AlN in non-crystalline form, reaction Al-N + HBr → Al-Br + H-N of one molecule with one Al-N bond, at one 2.06 Å bond picked as typical, with the attacked Al bonded to 4 N, and the leaving N to 5 Al at angles of 90°, 96°, 110° and 154° to the bond, in the product by r²SCAN+rVV10 (remark: a learned potential made the glass; other bonds change too; the molecule falls apart with no barrier; the attacked bond doesn't fully break) → Bader charge on the attacked Al atom 2.39 e, Bader charge on the leaving N atom -2.05 e, Bader charge q of the Br from the incoming molecule -0.86 e, atoms-in-molecules (AIM) net charge of the transferred hydrogen 0.38 e
Zr$_2$Al$_2$O$_7$ in non-crystalline form, reaction Al-O + NH3 → Al-NH2 + H-O of one molecule with one Al-O bond, at one 1.79 Å bond picked for a low product, with the attacked Al bonded to 4 O, and the leaving O to 2 Al and 1 Zr at angles of 112° and 135° to the bond, in the product by r²SCAN+rVV10 (remark: a learned potential made the glass; other bonds change too; the attacked bond doesn't fully break) → Bader charge on the attacked Al atom 2.50 e, Bader charge on the leaving O atom -1.36 e, Bader charge q of the N from the incoming molecule -1.67 e, atoms-in-molecules (AIM) net charge of the transferred hydrogen 0.62 e